1. SrMgTe2 (R-3m): HSE calculated smallest valence-to-conduction band gap at the same k-point 2.783 eV, reciprocal of the direction-averaged inverse hole effective mass 0.318 m_0
2. Sr3VPO8 (R3m): HSE calculated smallest valence-to-conduction band gap at the same k-point 5.703 eV, reciprocal of the direction-averaged inverse hole effective mass 2.441 m_0, Voigt–Reuss–Hill shear modulus 37.44 GPa, aggregate Young's modulus Y (VRH) 98.27 GPa, elastic stiffness constant C11 129.5 GPa, elastic stiffness constant C12 58.32 GPa